Formula & Case & Method & Remark & Mo 3d5/2 core-level binding energy relative to E$_F$ (calibrated against one experimental peak) [eV] & Mo 3d5/2 core-level shift with respect to the substrate line [eV] \\
\hline
adsorbate-free Mo(110) & surface Mo atom (bonded to H and 10 Mo, and to Si of the adsorbate; 0.1 Å above the adsorbate-free surface's top heavy atom; one of 5 alike) beside reacted trisilylamine (split into H7NSi3 (on Mo) and 2 × H (on Mo)), coverage 0.89 per nm² & PBEsol ΔSCF on r2SCAN+rVV10 geometries & its lab check passed, but had no case like this; other products may be lower & 227.69 & -0.20 \\